Computed values

We ran HSE06 on r²SCAN geometries on an O atom (bonded to 1 In, 1 Ga and 2 Zn; 3.92 Å from the defect) at interstitial H (charge +1; as a hydroxyl; nearest metals Ga at 2.5 Å, Zn at 2.7 Å, Zn at 2.7 Å, In at 2.8 Å and Zn at 2.8 Å) in amorphous InGaZnO4 (cooled at 3 K/ps) (remark: such values missed their lab check; a learned potential made the glass) and found that its quadrupole coupling C_Q of ¹⁷O is 3.04 MHz.